Calculated properties

Crystal	Symmetry	Case	Theory	Remark	Result
InF3(01-12)	-	ligand transfer F* + GaCl3 → Cl* + GaFCl2, which hands Cl to a top In atom (originally bonded to 6 F), 1.17 nm² cell	r2SCAN+rVV10	-	length of the newly formed Cl-In bond in the product 2.55 Å
4H-silicon carbide	P63mc	pair made of a phosphorus-for-carbon substitution and a phosphorus-for-silicon substitution, 4H polytype, charge 0, Cs symmetry, local vibrational mode: the 2nd highest of 3, mostly of atoms other than the defect's P, in a phonon gap	r2SCAN meta-GGA	its lab check passed, but had no case like this	vibrational frequency in the harmonic approximation 717 cm-1; harmonic LVM frequency ω with ¹³C instead of ¹²C at one C neighbor 1.82 Å from the defect P atom 710 cm-1
cubic strontium titanate	Pm-3m	bismuth-for-strontium substitution	HSE06 + a hydrogenic model with r2SCAN's band mass	spin-orbit coupling matters here, and is left out; the host's gap is unsure	(+1/0) level relative to the valence band maximum 3.33 eV; (+1/0) level's depth below the conduction band minimum 0.00 eV
bare Co(0001)	-	Cl atom (in Cl4W; bonded to W, and to 2 Co of the surface; Cl-W 2.40 Å, Cl-surface Co 2.53 to 2.61 Å) of reacted WCl6 (split into Cl4W (on Co) and 2 × Cl (on Co)), coverage 1.19 per nm²	r2SCAN+rVV10	other products may be lower	height along the surface normal, measured from the adsorbate-free slab's topmost heavy atom 2.3 Å
bare bixbyite-type Y2O3(111)	-	reaction YCl3(N2H4)* + 3 H* (on O) → Y vacancy holding 3 H + YCl3(N2H4)(g) at a top Y atom (originally bonded to 5 O), simulation cell with a 1.94 nm² cross-section parallel to the surface	HSE06-D3(BJ)//r2SCAN+rVV10	not checked against measurements; a state may be metastable	ΔE_des of the etch product 7.02 eV
osmium	P63/mmc	self-supporting film (orientation (0001), thickness 1.08 nm), 5 atomic layers thick, top surface covered by an ordered nitrogen overlayer at 7.7 atoms nm⁻², T = 300 K, current ∥ [1-100]	PBEsol + non-self-consistent spin-orbit coupling on rescaled r2SCAN geometries	not checked against measurements	ballistic conductance per unit width 16.1 G₀/nm; conductance per unit cross-section in the ballistic limit 1.16 ×10¹⁵ S/m²; ballistic conductance per unit area relative to bulk 1.06; conductivity normalised by its bulk value at the same constant τ 0.718; fraction of the adsorbate-free film's ballistic conductance along the same lattice direction 0.771
pristine Ta(110)	-	S atom (bonded to 4 Ta of the surface) of reacted H2S (split into S (on Ta) and 2 × H (on Ta)), at a coverage of 0.81/nm²	r2SCAN ΔSCF on r2SCAN+rVV10 geometries	other products may be lower	S 2p3/2 core-level binding energy (CLBE, Fermi-level reference, aligned to one measured peak) 161.45 eV
t-phase HfO2 (space group P42/nmc) with 3.12 cation% Sr and 6.25 cation% Ta	-	cell and ions relaxed to zero stress, single Hf29Ta2SrO64 SQS cell	HSE06 on r2SCAN+rVV10 geometries	the same calculation in r2SCAN+rVV10 missed its lab check; the tetragonal cell is distorted, and is tetragonal only on average	energy above the polar orthorhombic phase (Pca2_1) 44.0 meV per formula unit
β-Si3N4(0001) carrying 6.0 F nm⁻² and 6.0 NH nm⁻²	-	C atom (bonded to 3 H and O; one of 4 alike) of intact adsorbed Hf(OMe)4, at a coverage of 0.67/nm²	HSE06 ΔSCF on r2SCAN+rVV10 geometries	not checked against measurements; at best metastable, as a reacted form is lower	C 1s XPS chemical shift from C bound to 3 H and one O in gas-phase hafnium(IV) methoxide -0.70 eV
near-interface V_O–N defect in the o-HfO2(100)/a-SiO2 stack	-	0.7 Å beyond interface 1, inside orthorhombic HfO2	r2SCAN meta-GGA	one site in one model; not checked against measurements	energy required to remove the N atom to a free neutral atom at fixed defect charge +1 4.04 eV; energy required to remove the N atom to a free neutral atom at fixed defect charge 0 6.30 eV; binding energy (positive if bound) relative to a free N atom (Fermi level at the CBM of orthorhombic HfO2) 9.01 eV
the reaction Al(CH3)ClI* → Al(CH3)I* + Cl* on Al/Cu-terminated θ-CuAl2(101)	-	-	optB88-vdW//rev-vdW-DF2	this method puts whole depositions too far uphill	surface reaction energy ΔE, each adsorbate in its own cell 0.06 eV
Pca2₁ ZrO2 with 12.5% La on cation sites, compensated by vacancies on 3.12% of O sites	-	epitaxially strained to the (001) plane of the polar phase at -2% biaxial strain, in its own lowest-energy orientation, single Zr28La4O62 SQS	DFT (PBEsol)	not checked against measurements; the best-oriented polar phase is strongly distorted	relative phase energy with the monoclinic film taken as zero -33.5 meV per formula unit
Mn_4 cluster on the clean Ta-terminated θ-TaN(0001) surface	-	unreacted with the surface	DFT (PBEsol)	the same calculation in r2SCAN+rVV10 missed its lab check	relative energy of the upright or heaped isomer with respect to the flat-lying isomer 1.45 eV
atomic Cl adsorbed on Co/Si-terminated CoSi(100) precovered with 1.9 (Cp) per nm²	-	1.56 nm² cell	rev-vdW-DF2	this method missed its lab check on clean surfaces	adsorption energy E_ads (negative = bound) -3.52 eV
interstitial O near the interface of SiO2 on 4H-SiC(11-20)	-	1.7 Å into the amorphous SiO2 from interface 1, bonded to 1 O + 1 Si at charge 0, bonded to 2 Si at charge -2	HSE06 hybrid DFT	one site in one model; shallow levels aren't counted; its rebonding leaves an atom further out short of a bond; its depth differs with its charge	equilibrium charge state for E_F = E_VBM of 4H-SiC 0.00 e; defect charge state with the Fermi level at the conduction band edge of 4H-SiC -2 e
Si self-diffusion along the Σ9 (221)[1-10] symmetric tilt grain boundary in diamond-cubic Si	-	charge state 0	HSE06 hybrid DFT	not checked against measurements	diffusion activation energy along [1-10], including any defect formation 3.50 eV; diffusion activation energy along [11-4], including any defect formation 4.31 eV
a-In-Zn-O (cation ratio In:Zn = 5:1)	-	O atom (bonded to 3 In and 1 Zn at 2.04 to 2.28 Å), non-defective cell, melt-quench realization 6	r2SCAN with semicore states	such values missed their lab check; a learned potential made the glass	C_Q(¹⁷O) -3.07 MHz
near-interface Si dangling bond with three O back-bonds at SiO2/Si-strained Si0.75Ge0.25(001)	-	3.6 Å into the amorphous SiO2 from interface 2, total charge 0, reaction: Si-H + H2S → Si-SH + H2	RPBE	one path at one site in one model; the products have a lower arrangement; not checked against measurements	E_TS − E_FS 1.77 eV; E_FS − E_IS -0.22 eV
ferroelectric orthorhombic hafnium oxide	-	pair made of a fluorine-for-oxygen substitution and an yttrium-for-hafnium substitution, ground-state structure at each charge state q	HSE06 hybrid DFT	the supercell may bias an open shell's anisotropy; not checked against measurements	defect level E(+1/0) − E_v, hydrostatic strain with ΔV/V₀ = -1.5% 0.427 eV; defect level E(+1/0) − E_v, hydrostatic strain with ΔV/V₀ = +1.5% 0.457 eV; (+1/0) charge transition level above the VBM at -2% biaxial strain in the (001) plane 0.427 eV; (+1/0) charge transition level above the VBM at +2% biaxial strain in the (001) plane 0.448 eV; thermodynamic transition level ε(+1/0) relative to the valence band maximum, uniaxial stress along [100] giving -1% strain 0.460 eV; thermodynamic transition level ε(+1/0) relative to the valence band maximum, uniaxial stress along [100] giving +1% strain 0.428 eV
pristine Au(111)	-	ordered monolayer of the phosphonic acid C11H25O4P (R-PO(OH)2 → RPO3H* + ½ H2, R = 11-hydroxyundecyl), 2-molecule cell, 3.92 molecules/nm²	BEEF-vdW on rev-vdW-DF2 geometries	not checked against measurements; without the herringbone reconstruction	per-molecule reaction energy ΔE_r (from the uncoated surface and gaseous reactant, ΔE_r < 0 favorable) -0.70 eV; substrate work function before coating 5.39 eV
amorphous In-Ga-Zn oxide (In:Ga:Zn = 3:2:1)	-	O atom (bonded to 1 In and 2 Ga; to 2 In and 2 Ga without the defect; 3.05 Å from the defect) at interstitial H (charge +1; as a hydroxyl; nearest metals Ga at 2.4 Å, Zn at 2.5 Å, Ga at 2.8 Å, Zn at 2.9 Å and Ga at 3.1 Å)	LAK on r2SCAN geometries	such values missed their lab check; a learned potential made the glass	C_Q(¹⁷O) 5.20 MHz
wurtzite AlN	P63mc	Zn on Al's site next to a vacancy of N, net spin 1 μB at charge -1 and 0 μB at charge -2	DD-r2SCAN + one-dimensional multiphonon theory with HSE06 coupling	a lower electronic state was found; such values missed their lab check badly, and real capture can be far faster	electron-capture cross section of the -1 charge state at 300 K, direct multiphonon process 3.9e-18 cm²
substitutional N on the O site in amorphous Ga-Zn-O (Ga:Zn = 1:2)	-	average over sites	HSE06 (relaxed in HSE06)	a learned potential made the glass; not checked against measurements, and a related check on crystals missed	incorporation energy of ½N2 into the O vacancy (initial charge 0, final charge -1, Fermi energy at the CBM, negative if exothermic) -0.07 eV; incorporation energy of ½N2 into the O vacancy (initial charge +2, final charge -1, Fermi energy at the CBM, negative if exothermic) -1.07 eV
zinc-blende AlAs	F-43m	C on As's site next to a vacancy of As, charge +2, Cs symmetry, local vibrational mode: the 2nd highest of 8	PBEsol at r2SCAN's lattice	the structure may be metastable in r2SCAN	harmonic frequency calculated in the 64-atom host supercell with one k-point 623 cm-1